Formula  Space group  System  Theory  Remark  Result
MgPtGa3  I4mm  -  MACE-MPA-0 (machine-learned potential)  -  average volume per atom 18 A^3/atom
F6 Fr2 Nb1  No. 164  neutral native francium interstitial (Fr_i), 27-atom supercell, referenced to the pure elements  GGA-PBEsol  -  defect formation enthalpy ΔHf 2.5 eV
As2 S1 Sb4 Se2  No. 12  -  GGA-PBEsol  -  E_form -0.1 eV/atom
Al4 Hf1 Ni2 Y1 (010)  No. 38  4.1-Å-thick slab  r2SCAN+rVV10  -  DOS within ~0.2 eV of EF 0.807 states/eV per atom
Hf2 Se5 Sn1 Te1  No. 8  ultrathin sheet, 2-layer stack  HSE06+D3  -  cleavage energy 0.2 J/m2
Pd5 Zn1 (10-10)  No. 189  12.3-Å-thick slab  r²SCAN  -  surface energy per unit area 1.8 J/m2
Al1 In1 Mg1 O4  No. 8  -  M05-2X  -  theoretical largest gap near EF 7.762 eV; theoretical electronic gap between occupied and empty levels 7.762 eV
A15 V3Al  -  substitutional rhenium impurity at the aluminum site (Re_Al), dopant: Re, 12.5%  r²SCAN  -  lattice parameter along the a axis 4.779 Å; avg. dopant–NN distance (12 neighbors) 2.664 Å; relative variation of the volume per atom -0.256 %
Cu1 Ga1 Pt2 (100)  No. 139  6.0-Å-thick slab  HISS+SOC  doubtful: the k-mesh, or the interpolation on it, may be too coarse  work function 5.0 eV
half-Heusler TiPdGe  -  neutral germanium vacancy (VGe), 48 atoms/cell  GGA-PBEsol  -  theoretical largest gap near EF 0.282 eV; theoretical electronic gap between occupied and empty levels 0.000 eV
Fe6Co  R-3m  (0001) surface, 17.0 Å film  BEEF-vdW  -  net magnetic moment μ 2.4 μB per atom
In3N2P  Imm2  (100) surface, 5.6 Å film  r²SCAN  -  ionization potential (IP) 5.2 eV
Ba1 Cu2 Eu1 Ga4  No. 38  -  MACE-MPA-0 (machine-learned potential)  -  polycrystalline shear wave velocity 1.660 km s⁻¹; Debye temperature derived from elastic moduli 197.7 K
Cd3 Mg1 S2 Se2 (11-20)  No. 160  6.3-Å-thick slab  HSE03  -  electron affinity (EA) 3.7 eV
ZrTi6Sb6  P6/mmm  -  r²SCAN  -  E_form -0.6 eV/atom
Nb6WC2N5  P1  neutral Nb vacancy (site 1 of 6), 28-atom cell, from the pure elements  r²SCAN  -  defect formation enthalpy ΔHf 3.9 eV
CsKNiCl5  Imm2  -  r²SCAN  -  electron band mass 2.69 m_e
L1₂-ordered Pt3Ag  -  substitutional yttrium impurity at the silver site (YAg), substituted fraction x = 1/8  GGA-PBEsol  -  substitution energy -3.7 eV
As1 Br5 Cs2  No. 107  -  r²SCAN  -  theoretical largest gap near EF 2.881 eV; theoretical electronic gap between occupied and empty levels 2.881 eV
Ga1 In1 N4 Sc2  No. 47  neutral scandium vacancy (VSc), 32 atoms/cell  r2SCAN+D3(BJ)  doubtful: the moment doesn't fit the electron count, so bands are partly filled on this k-mesh  total magnetic moment per cell 2.796 μ_B; highest spin moment of any atom 0.332 μ_B
In4 La1 Sc1 Y2  No. 166  -  vdW-DF3-opt1  doubtful: it includes the strain energy of another functional's geometry  E_form -0.5 eV/atom
Ac1 N4 V1 Zn2  No. 121  neutral nitrogen vacancy (Vac_N), 32-atom supercell, referenced to the pure elements  PET-OMat-S (machine-learned potential)  -  defect formation enthalpy ΔHf 1.9 eV
Co3 In2 O8 (110)  No. 12  14.8-Å-thick slab  r²SCAN  -  DOS within ~0.2 eV of EF 0.305 states/eV per atom; spin polarisation of the electronic states near the Fermi level -92.79 %; highest spin moment of any atom 1.881 μ_B
Ca3 In1 N3 (0001)  No. 176  7.5-Å-thick slab  GGA-PBEsol  -  electron affinity (EA) 3.1 eV